Computed values

At the PBEsol level, ordered Sn0.25Si0.75C (P-43m) (ε_biax = -1% in the (111) plane) shows a static ε_r of 11.5.
At the PBE level, SiC (P3m1) (+1.5% biaxial strain in the (0001) plane) shows a static ε_r of 10.6. As measured, unstrained SiC (phase not stated) has a static permittivity of 9.7 (substrate material).